Calculations on Ca3Mg6BiSb2As3 (#157) with r2SCAN yield an average electron effective mass of 0.36 mₑ.
Calculations on CO2-III (Cmce) (at 6 GPa) with PBEsol+D3 yield an average electron effective mass of 1.18 mₑ.
With PBEsol, we obtain for KSnAs (#186) ((10-10) biaxial strain, ε = +1%) an average electron effective mass of 0.10 mₑ.
Calculations on AsNS2Cl6 (#71) (same cell size and shape as SbNS2Cl6) with r²SCAN+D3(BJ) yield an average electron effective mass of 0.71 mₑ.
Calculations on Mg6TiS8 (#225) with r2SCAN yield an average electron effective mass of 1.28 mₑ.
Calculations on C12H18Cd2Cl4N6Se2 (#2) with OFR2 (remark: doubtful) yield an average electron effective mass of 3.25 mₑ.
With GLLB-SC, we obtain for C18H16N4O2 (#2) (external pressure of 6 GPa) an average electron effective mass of 4.02 mₑ.
Calculations on Li4YSc3Te8 (C2/m) with r2SCAN yield an average electron effective mass of 0.43 mₑ.